tetragonal TiSnC$_{2}$ (P$\bar{4}$m2)
functional: PBEsol
average electron effective mass: 0.36 m_e